Calculated properties

formula  space group  system  method  result
Nb2CSn MAX phase  -  carbon-site boron (B_C), 1 in 8  MACE-MPA-0 (machine-learned potential)  substitution energy -0.03 eV
In3Al3AsP2Bi3  Cm  -  r2SCAN+rVV10  shear modulus (Hill average) 26.86 GPa; Young's modulus (Hill average) 69.25 GPa; highest zone-centre vibration of the computed cell 408.1 cm⁻¹; energy of mixing from InAlAsBi and InAlPBi in the R3m structure -0.277 meV/atom; Poisson's ratio (Hill average) 0.289; longitudinal speed of sound in a polycrystal 3.985 km/s